r²SCAN run on AlSb (F-43m) finished: d(Al–Sb) for the 4 closest Sb atoms = 2.68 Å, force constant k of the Al–Sb stretch (4 nearest Sb atoms) = 5.0 eV/Å²
GGA-PBEsol run on GaSb (gallium(III) antimonide), Ga-site Al, neutral finished: d(Al–Sb) for the 4 closest Sb atoms = 2.66 Å